Calculations on SnCdS2 (P4/mmm) with mBEEF (remark: doubtful: it includes the strain energy of another functional's geometry) yield a ΔE$_{f}$ of -0.4 eV atom⁻¹. Calculations on AlCo$_{2}$Ga (Fm-3m, no. 225) with DFT (PBEsol) yield a softest optical mode frequency at q = 0 (negative if unstable) of 229.0 cm^-1. With DFT (r2SCAN), we obtain for Fe$_{2}$Co$_{2}$Al (R-3m, no. 166) a N(E) within ~0.2 eV of E$_{F}$ of 0.424 states/eV per atom, a spin polarisation in the vicinity of the Fermi level of -27.16 % and a largest single-site spin moment (m$_{max}$) of 2.854 μ_B. With hybrid DFT (HSE06), we obtain for Fe$_{6}$Co$_{2}$NiSi$_{3}$ (Imm2, no. 44) a N(E) within ~0.4 eV of E$_{F}$ of 0.273 states/eV per atom, a spin polarisation in the vicinity of the Fermi level of -1.04 % and a largest single-site spin moment (m$_{max}$) of 3.149 μ_B.